Simulation summary

LAK on r2SCAN geometries gives an In atom (neighbours O at 2.04 and 2.05 Å; nearest metal Zn at 3.19 Å; 2.96 Å from the defect) with the most spin in its sphere at an O vacancy holding one H (charge 0; as H on metal; the missing O was bonded to 2 In and 1 Ga; nearest metals Ga at 1.8 Å, In at 2.0 Å, In at 3.0 Å, Zn at 3.1 Å and In at 3.8 Å) in InGaZnO4 in a low-density amorphous state at 4.75 g/cm³ (remark: not checked against measurements; a learned potential made the glass; the isotropic part lacks core polarization; this form is never the stable one in HSE06) a ¹¹⁵In isotropic hyperfine coupling constant of 6741 MHz, a ¹¹⁵In hyperfine coupling tensor principal component (smallest in magnitude) of 6622 MHz, a second-strongest principal hyperfine coupling to the indium-115 nucleus of 6649 MHz and a ¹¹⁵In A-tensor principal value (largest by absolute value) of 6952 MHz.